Calculated properties

When the transition state of the gas-phase abstraction RuCl4 + H → RuCl3 + HCl (doublet path) is calculated with ωB97X-D3(BJ), the length of the Ru-Cl bond being cleaved is 2.32 Å, the breaking-bond Ru-Cl MBO is 0.89, the r(H–Cl) for the bond being formed is 1.94 Å and the Mayer bond order of the forming H-Cl bond is 0.15.
We ran RPBE on rescaled rev-vdW-DF2 geometries on Al in place of one Si atom in the top plane of the Ru/Si-terminated CsCl-type RuSi(110) surface (remark: the same calculation in rev-vdW-DF2 missed its lab check on pure metals) and found that its E_sub (Al replacing Si, solid Al and Si as references) is -0.28 eV and its seg. energy (ref. like site at depth 4.2 Å, negative favors this site) is 0.17 eV.